Computed values

DFT-PBEsol gives Y3Ru2Au (P4/mmm) a resistivity from phonons at 300 K (in the basal plane) of 13.89 μΩ cm, a resistivity from phonons at 300 K (along c) of 7.774 μΩ cm, an electron-phonon coupling constant λ of 0.192 and an electrons' mean free path at 300 K of 15.46 nm.